First-principles data

Calculations on the electron-induced loss of a singly charged oxygen cation from gas-phase HO<sub>2</sub> leaving neutral OH and 2 free electrons (parent molecule: hydroperoxyl radical) with PBE0-D3(BJ)//ωB97X-D3(BJ) (remark: not checked against measurements) yield a thermodynamic threshold energy at 0 K of 16.72 eV.
Calculations on the gas-phase dissociative electron attachment e⁻ + dmbd → CH3C(CH2)C(CH2)2⁻ + H (parent molecule: 2,3-dimethyl-1,3-butadiene) with B2GP-PLYP-D3(BJ)//ωB97X-D3(BJ) (remark: not checked against measurements) yield a thermodynamic threshold energy at 0 K of 3.15 eV.
Calculations on the gas-phase dissociative electron attachment e⁻ + GaCl(NMe2) → GaCl⁻ + NMe2 with ωB97M-V//ωB97X-D3(BJ) (remark: not checked against measurements) yield a thermodynamic threshold energy at 0 K of 0.58 eV.
With ωB97M-V//ωB97X-D3(BJ), we obtain for the gas-phase dissociative ionization e⁻ + BMe2(NMe3) → BMe2 + NMe3⁺ + 2 e⁻ (remark: not checked against measurements) a thermodynamic threshold energy at 0 K of 8.72 eV.
With ωB97M-V//ωB97X-D3(BJ), we obtain for the CF<sub>3</sub>CH(O)CF<sub>3</sub> + H⁻ channel of DEA to gaseous (CF<sub>3</sub>)<sub>2</sub>CHOH (parent molecule: hexafluoroisopropanol) (remark: not checked against measurements) a thermodynamic threshold energy at 0 K of 3.86 eV.
With ωB97M-V//ωB97X-D3(BJ), we obtain for Cl-atom loss on electron ionization of gaseous HfCl<sub>3</sub> (products: HfCl<sub>2</sub>⁺ + Cl + 2 e⁻) (remark: not checked against measurements) a thermodynamic threshold energy at 0 K of 12.71 eV.
With ωB97M-V//ωB97X-D3(BJ), we obtain for the gas-phase DEA channel Ti(OH) + e⁻ → Ti⁻ + OH (remark: not checked against measurements; a ground state's spin is unsure) a thermodynamic threshold energy at 0 K of 4.31 eV.
Calculations on the gas-phase dissociative electron attachment e⁻ + SiHMe3 → SiMe3⁻ + H with B2GP-PLYP-D3(BJ)//ωB97X-D3(BJ) (remark: not checked against measurements) yield a thermodynamic threshold energy at 0 K of 3.14 eV.